First-principles data

Sc-O bond breaking by H2O2(aq), without O-O scission, in Sc2O3 modeled as a Sc(OH)2(H2O)-OSc(OH)2(H2O) cluster, 3 additional explicit H₂O, etchant at 1 mol L⁻¹, path starting with binding of the new group at the metal center | ωB97M-V/SMD//B3LYP-D4 (remark: this method missed its lab check; includes the metal's uptake of water; the metal may hold too few waters; forms with a further bridge, which can be much lower, were left out) | electronic energy of the post-reaction complex with respect to the separated reactants -125.1 kJ mol⁻¹